Task: estimate the PBE0-D3(BJ)/SMD//B3LYP-D4 with no outer waters result for the aqueous conversion of [Sn(C2H7NO)(OH)(H2O)]⁺ (distorted seesaw, singlet, ligand bound by 1 alcohol OH and 1 amine N, protonated at coordinated alcohol O) to [Sn(C2H7NO)(OH)]⁺ (trigonal pyramidal, singlet, ligand bound by 1 alcohol OH and 1 amine N, protonated at coordinated alcohol O) (balanced by liquid water; ligand, in any protonation state: ethanolamine) (remark: not checked against measurements).
Answer: standard free energy change ΔG° at 25 °C 0.4 kJ/mol

Task: estimate the PBE0-D3(BJ)/SMD//B3LYP-D4 with no outer waters result for the aqueous conversion of [Bi(C2H4NO2)(OH)(H2O)3]⁺ (pentagonal pyramidal, singlet, ligand bound by 1 amine N and 1 carboxyl O) to [Bi(C2H4NO2)(OH)(H2O)2]⁺ (square pyramidal, singlet, ligand bound by 1 amine N and 1 carboxyl O) (balanced by liquid water; ligand, in any protonation state: glycinate) (remark: not checked against measurements).
Answer: standard free energy change ΔG° at 25 °C -6.5 kJ/mol

Q: What does ωB97M-V/SMD//B3LYP-D4 with no outer waters give for the aqueous conversion of [WO2(C6H5O)(OH)2]⁻ (trigonal bipyramidal, singlet, ligand bound by 1 phenolic O) to [WO2(C6H5O)(OH)2(H2O)]⁻ (octahedral, singlet, ligand bound by 1 phenolic O) (balanced by liquid water; ligand, in any protonation state: phenolate) (remark: not checked against measurements)?
A: The standard free energy change ΔG° at 25 °C is 10.5 kJ/mol.

Task: estimate the ωB97M-V/SMD//B3LYP-D4 with no outer waters result for the aqueous conversion of [Ce(C5H7O2)(H2O)6]³⁺ (square antiprismatic, singlet, ligand bound by 2 carbonyl O) to [Ce(C5H7O2)(H2O)8]³⁺ (bicapped square antiprismatic, singlet, ligand bound by 2 carbonyl O) (balanced by liquid water; ligand, in any protonation state: acetylacetonate) (remark: not checked against measurements).
Answer: standard free energy change ΔG° at 25 °C 31.9 kJ/mol

Q: What does LC-ωPBE-D3(BJ)/SMD//B3LYP-D4 with no outer waters give for the aqueous conversion of [Cu(H2P2O7)(H2O)2]⁻ (distorted T-shaped, singlet, ligand bound by 1 phosphoryl O, protonated at phosphoryl O ×2) to [Cu(H2P2O7)(H2O)3]⁻ (tetrahedral, singlet, ligand bound by 1 phosphoryl O, protonated at phosphoryl O ×2) (balanced by liquid water; ligand, in any protonation state: pyrophosphate) (remark: not checked against measurements)?
A: The standard free energy change ΔG° at 25 °C is 14.5 kJ/mol.

Q: What does ωB97M-V/SMD//B3LYP-D4 with no outer waters give for the aqueous conversion of [FeCl2(OH)(H2O)2]⁻ (trigonal bipyramidal, quintet) to [FeCl2(OH)(H2O)]⁻ (tetrahedral, quintet) (balanced by liquid water) (remark: not checked against measurements)?
A: The standard free energy change ΔG° at 25 °C is -1.2 kJ/mol.

Task: estimate the r²SCAN-D4/SMD//B3LYP-D4 with no outer waters result for the aqueous conversion of [Cd(C2H5O7P2)(H2O)4]⁻ (octahedral, singlet, ligand bound by 2 phosphoryl O, protonated at alcohol O and phosphoryl O) to [Cd(C2H5O7P2)(H2O)5]⁻ (capped trigonal prismatic, singlet, ligand bound by 2 phosphoryl O, protonated at alcohol O and phosphoryl O) (balanced by liquid water; ligand, in any protonation state: 1-hydroxyethane-1,1-diphosphonate) (remark: not checked against measurements).
Answer: standard free energy change ΔG° at 25 °C 9.2 kJ/mol

Task: estimate the ωB97M-V/SMD//B3LYP-D4 with 12 explicit outer waters and a learned potential's vibrations result for the aqueous conversion of [Pb(H2PO4)2(H2O)3] (square pyramidal, singlet, ligand bound by 2 phosphoryl O, protonated at phosphoryl O ×4) to [Pb(H2PO4)2(H2O)2] (seesaw, singlet, ligand bound by 2 phosphoryl O, protonated at phosphoryl O ×4) (balanced by liquid water; ligand, in any protonation state: phosphate) (remark: not checked against measurements; unsure by about 10 kJ/mol).
Answer: standard free energy change ΔG° at 25 °C 13.0 kJ/mol

Q: What does LC-ωPBE-D3(BJ)/SMD//B3LYP-D4 with no outer waters give for the aqueous conversion of [Cu(NH3)2(H2O)4]³⁺ (octahedral, triplet) to [Cu(NH3)2(H2O)4]³⁺ (octahedral, singlet) (remark: not checked against measurements)?
A: The standard free energy change ΔG° at 25 °C is 3.3 kJ/mol.

Q: What does PBE0-D3(BJ)/SMD//B3LYP-D4 with no outer waters give for the aqueous conversion of [La(SO4)(H2O)8]⁺ (capped square antiprismatic, singlet, ligand bound by 1 sulfuryl O) to [La(SO4)(H2O)7]⁺ (capped square antiprismatic, singlet, ligand bound by 2 sulfuryl O) (balanced by liquid water; ligand, in any protonation state: sulfate) (remark: not checked against measurements)?
A: The standard free energy change ΔG° at 25 °C is -12.7 kJ/mol.

Task: estimate the ωB97M-V/SMD//B3LYP-D4 with no outer waters result for the aqueous conversion of [Cu(NO3)3(H2O)2]⁻ (square pyramidal, doublet, ligand bound by 3 O) to [Cu(NO3)3(H2O)]⁻ (octahedral, doublet, ligand bound by 5 O) (balanced by liquid water; ligand, in any protonation state: nitrate) (remark: not checked against measurements).
Answer: standard free energy change ΔG° at 25 °C 1.9 kJ/mol

Q: What does ωB97M-V/SMD//B3LYP-D4 with no outer waters give for the aqueous conversion of [Cu(C2H3O2)3(H2O)2]⁻ (square pyramidal, doublet, ligand bound by 3 carboxyl O) to [Cu(C2H3O2)3(H2O)]⁻ (square pyramidal, doublet, ligand bound by 4 carboxyl O) (balanced by liquid water; ligand, in any protonation state: acetate) (remark: not checked against measurements)?
A: The standard free energy change ΔG° at 25 °C is -3.2 kJ/mol.

Task: estimate the ωB97M-V/SMD//B3LYP-D4 with 12 explicit outer waters and a learned potential's vibrations result for the aqueous conversion of [Hf(C6H4O2)2(OH)(H2O)2]⁻ (pentagonal bipyramidal, singlet, ligand bound by 4 phenolic O) to [Hf(C6H4O2)(C6H5O2)(OH)2(H2O)]⁻ (octahedral, singlet, ligand bound by 3 phenolic O, protonated at phenolic O) (balanced by liquid water; ligand, in any protonation state: catecholate) (remark: not checked against measurements; unsure by about 10 kJ/mol).
Answer: standard free energy change ΔG° at 25 °C 36.0 kJ/mol

Task: estimate the PBE0-D3(BJ)/SMD//B3LYP-D4 with no outer waters result for the aqueous conversion of [Hf(H3SiO4)2(OH)3(H2O)]⁻ (octahedral, singlet, ligand bound by 2 O, protonated at O ×6) to [Hf(H3SiO4)2(OH)3]⁻ (trigonal bipyramidal, singlet, ligand bound by 2 O, protonated at O ×6) (balanced by liquid water; ligand, in any protonation state: silicate) (remark: not checked against measurements).
Answer: standard free energy change ΔG° at 25 °C 13.5 kJ/mol

Task: estimate the ωB97M-V/SMD//B3LYP-D4 with no outer waters result for the aqueous conversion of [TeOCl(OH)2(H2O)]⁻ (distorted square pyramidal, singlet) to [TeOCl(OH)2]⁻ (seesaw, singlet) (balanced by liquid water) (remark: not checked against measurements).
Answer: standard free energy change ΔG° at 25 °C -15.2 kJ/mol

Task: estimate the ωB97M-V/SMD//B3LYP-D4 with no outer waters result for the aqueous conversion of [As(H2PO4)2(OH)] (trigonal pyramidal, singlet, ligand bound by 2 phosphoryl O, protonated at phosphoryl O ×4) to [As(H2PO4)2(OH)(H2O)] (seesaw, singlet, ligand bound by 2 phosphoryl O, protonated at phosphoryl O ×4) (balanced by liquid water; ligand, in any protonation state: phosphate) (remark: not checked against measurements).
Answer: standard free energy change ΔG° at 25 °C 18.9 kJ/mol

Task: estimate the ωB97M-V/SMD//B3LYP-D4 with 12 explicit outer waters and a learned potential's vibrations result for the aqueous conversion of [Pb(C2O4)(OH)(H2O)2]⁻ (square pyramidal, singlet, ligand bound by 2 carboxyl O) to [Pb(C2O4)(OH)]⁻ (trigonal pyramidal, singlet, ligand bound by 2 carboxyl O) (balanced by liquid water; ligand, in any protonation state: oxalate) (remark: not checked against measurements; unsure by about 10 kJ/mol).
Answer: standard free energy change ΔG° at 25 °C 7.0 kJ/mol

Q: What does PBE0-D3(BJ)/SMD//B3LYP-D4 with no outer waters give for the aqueous conversion of [Ta(C2O4)3(H2O)2]⁻ (dodecahedral, singlet, ligand bound by 6 carboxyl O) to [Ta(C2HO4)(C2O4)2(OH)]⁻ (pentagonal bipyramidal, singlet, ligand bound by 6 carboxyl O, protonated at carboxyl O) (balanced by liquid water; ligand, in any protonation state: oxalate) (remark: not checked against measurements)?
A: The standard free energy change ΔG° at 25 °C is -14.6 kJ/mol.

Q: What does r²SCAN-D4/SMD//B3LYP-D4 with no outer waters give for the aqueous conversion of [Ce(C3H6NO2)(H2O)6]²⁺ (distorted dodecahedral, doublet, ligand bound by 2 carboxyl O) to [Ce(C3H6NO2)(H2O)7]²⁺ (capped square antiprismatic, doublet, ligand bound by 2 carboxyl O) (balanced by liquid water; ligand, in any protonation state: β-alaninate) (remark: not checked against measurements; Ce's f orbital was held fixed, which can move it by several kJ/mol)?
A: The standard free energy change ΔG° at 25 °C is -0.2 kJ/mol.

Q: What does LC-ωPBE-D3(BJ)/SMD//B3LYP-D4 with no outer waters give for the aqueous conversion of [Ge(C6H5O7)]⁻ (distorted trigonal pyramidal, singlet, ligand bound by 1 alcohol O and 2 carboxyl O, protonated at carboxyl O) to [Ge(C6H6O7)(OH)]⁻ (trigonal pyramidal, singlet, ligand bound by 1 alcohol O and 1 carboxyl O, protonated at carboxyl O ×2) (balanced by liquid water; ligand, in any protonation state: citrate) (remark: not checked against measurements)?
A: The standard free energy change ΔG° at 25 °C is 25.2 kJ/mol.

Task: estimate the ωB97M-V/SMD//B3LYP-D4 with 12 explicit outer waters and a learned potential's vibrations result for the aqueous conversion of [NbO(C3H2O4)(C3H3O4)(H2O)2] (pentagonal bipyramidal, singlet, ligand bound by 4 carboxyl O, protonated at carboxyl O) to [NbO(C3H3O4)(C3H4O4)(OH)2] (octahedral, singlet, ligand bound by 3 carboxyl O, protonated at carboxyl O ×3) (balanced by liquid water; ligand, in any protonation state: malonate) (remark: not checked against measurements; unsure by about 10 kJ/mol).
Answer: standard free energy change ΔG° at 25 °C 16.0 kJ/mol

Q: What does PBE0-D3(BJ)/SMD//B3LYP-D4 with no outer waters give for the aqueous conversion of [TeO(C6H5O7)(OH)3]²⁻ (octahedral, singlet, ligand bound by 1 alcohol O and 1 carboxyl O, protonated at carboxyl O) to [TeO(C6H4O7)(OH)2]²⁻ (octahedral, singlet, ligand bound by 1 alcohol O and 2 carboxyl O) (balanced by liquid water; ligand, in any protonation state: citrate) (remark: not checked against measurements)?
A: The standard free energy change ΔG° at 25 °C is 9.9 kJ/mol.

Task: estimate the r²SCAN-D4/SMD//B3LYP-D4 with no outer waters result for the aqueous conversion of [Co(C3H4N2)2(OH)(H2O)2]⁺ (trigonal bipyramidal, quartet, ligand bound by 2 ring N, protonated at ring N ×2) to [Co(C3H4N2)2(OH)(H2O)]⁺ (tetrahedral, quartet, ligand bound by 2 ring N, protonated at ring N ×2) (balanced by liquid water; ligand, in any protonation state: imidazole) (remark: not checked against measurements).
Answer: standard free energy change ΔG° at 25 °C -5.7 kJ/mol

Q: What does r²SCAN-D4/SMD//B3LYP-D4 with no outer waters give for the aqueous conversion of [Ti(C6H4O2)(OH)(H2O)4]⁺ (pentagonal bipyramidal, singlet, ligand bound by 2 phenolic O) to [Ti(C6H5O2)(OH)2(H2O)3]⁺ (octahedral, singlet, ligand bound by 1 phenolic O, protonated at phenolic O) (balanced by liquid water; ligand, in any protonation state: catecholate) (remark: not checked against measurements)?
A: The standard free energy change ΔG° at 25 °C is -2.6 kJ/mol.

Task: estimate the LC-ωPBE-D3(BJ)/SMD//B3LYP-D4 with no outer waters result for the aqueous conversion of [Cr(C4H3O6)(H2O)3] (octahedral, quartet, ligand bound by 1 alcohol O and 2 carboxyl O, protonated at alcohol O) to [Cr(C4H4O6)(OH)(H2O)3] (octahedral, quartet, ligand bound by 1 alcohol O and 1 carboxyl O, protonated at alcohol O and carboxyl O) (balanced by liquid water; ligand, in any protonation state: L-tartrate) (remark: not checked against measurements).
Answer: standard free energy change ΔG° at 25 °C 39.2 kJ/mol

Task: estimate the LC-ωPBE-D3(BJ)/SMD//B3LYP-D4 with no outer waters result for the aqueous conversion of [V(C2H6O7P2)(H2O)4]⁺ (octahedral, triplet, ligand bound by 2 phosphoryl O, protonated at alcohol O and phosphoryl O ×2) to [V(C2H6O7P2)(H2O)5]⁺ (octahedral, triplet, ligand bound by 1 phosphoryl O, protonated at alcohol O and phosphoryl O ×2) (balanced by liquid water; ligand, in any protonation state: 1-hydroxyethane-1,1-diphosphonate) (remark: not checked against measurements).
Answer: standard free energy change ΔG° at 25 °C 25.7 kJ/mol

Q: What does LC-ωPBE-D3(BJ)/SMD//B3LYP-D4 with no outer waters give for the aqueous conversion of [Pb(C6H4O7)(H2O)]²⁻ (distorted seesaw, singlet, ligand bound by 1 alcohol O and 2 carboxyl O) to [Pb(C6H5O7)(OH)(H2O)]²⁻ (square pyramidal, singlet, ligand bound by 1 alcohol OH and 2 carboxyl O, protonated at coordinated alcohol O) (balanced by liquid water; ligand, in any protonation state: citrate) (remark: not checked against measurements)?
A: The standard free energy change ΔG° at 25 °C is 25.0 kJ/mol.

Q: What does PBE0-D3(BJ)/SMD//B3LYP-D4 with no outer waters give for the aqueous conversion of [Ti(C2O4)3]²⁻ (distorted octahedral, singlet, ligand bound by 6 carboxyl O) to [Ti(C2O4)3(H2O)]²⁻ (capped octahedral, singlet, ligand bound by 6 carboxyl O) (balanced by liquid water; ligand, in any protonation state: oxalate) (remark: not checked against measurements)?
A: The standard free energy change ΔG° at 25 °C is 37.3 kJ/mol.

Task: estimate the ωB97M-V/SMD//B3LYP-D4 with no outer waters result for the aqueous conversion of [Ni(NH3)4(H2O)2]³⁺ (octahedral, doublet) to [Ni(NH3)4(H2O)2]³⁺ (octahedral, quartet) (remark: not checked against measurements).
Answer: standard free energy change ΔG° at 25 °C 120.7 kJ/mol

Q: What does ωB97M-V/SMD//B3LYP-D4 with no outer waters give for the aqueous conversion of [Co(C3H4N2)2(OH)(H2O)3]⁺ (octahedral, quartet, ligand bound by 2 ring N, protonated at ring N ×2) to [Co(C3H3N2)(C3H4N2)(H2O)4]⁺ (octahedral, quartet, ligand bound by 2 ring N, protonated at ring N) (balanced by liquid water; ligand, in any protonation state: pyrazole) (remark: not checked against measurements)?
A: The standard free energy change ΔG° at 25 °C is -0.9 kJ/mol.

Task: estimate the r²SCAN-D4/SMD//B3LYP-D4 with no outer waters result for the aqueous conversion of [Ca(C3H3O4)(H2O)6]⁺ (dodecahedral, singlet, ligand bound by 2 carboxyl O, protonated at carboxyl O) to [Ca(C3H3O4)(H2O)5]⁺ (pentagonal bipyramidal, singlet, ligand bound by 2 carboxyl O, protonated at carboxyl O) (balanced by liquid water; ligand, in any protonation state: malonate) (remark: not checked against measurements).
Answer: standard free energy change ΔG° at 25 °C 13.4 kJ/mol

Task: estimate the ωB97M-V/SMD//B3LYP-D4 with no outer waters result for the aqueous conversion of [Fe(C8H4O4)(H2O)4]⁺ (octahedral, sextet, ligand bound by 2 carboxyl O) to [Fe(C8H5O4)(OH)(H2O)4]⁺ (octahedral, sextet, ligand bound by 1 carboxyl O, protonated at carboxyl O) (balanced by liquid water; ligand, in any protonation state: phthalate) (remark: not checked against measurements).
Answer: standard free energy change ΔG° at 25 °C 6.9 kJ/mol